{"compound": "SnGe2Si3N8", "space_group": "Pm", "system": "+2.4% biaxial strain in the (010) plane", "method": "HSE06@PBE", "theoretical bandgap [eV]": 3.2}